Calculated properties

At the PBEsol ΔSCF on r2SCAN+rVV10 geometries level, a Cl atom (bonded to Al of the surface) of reacted SiMe3Cl (split into C3H9Si (on O) and Cl (on Al)) on bare α-Al2O3(1-102) (coverage 0.82 per nm²) (remark: not checked against measurements; other products may be lower) shows a Cl 2p3/2 XPS chemical shift from Cl bound to Si in gas-phase chlorotrimethylsilane (TMSCl) of -2.22 eV.